Computed values

Compound & Method & Remark & log10 of the forward rate constant in s⁻¹ at 200 °C & log10 of the forward rate constant in s⁻¹ at 300 °C & log10 of the forward rate constant in s⁻¹ at 400 °C & log10 of the backward rate constant in site⁻¹ s⁻¹ at 300 °C and unit coverages \\
\hline
decomposition of chemisorbed or physisorbed CH$_{3}$CH(CH$_{2}$)NCHCNC(CH$_{3}$)CH$_{3}$ to surface-bound CH$_{3}$CH(CH)NCHCNC(CH$_{3}$)CH$_{3}$ and H on Co/Si-terminated CoSi$_{2}$(110) & harmonic transition-state theory on optB88-vdW//rev-vdW-DF2 & the same calculation in rev-vdW-DF2 missed its lab check on barriers & 8.3 & 9.1 & 9.8 & 9.7 \\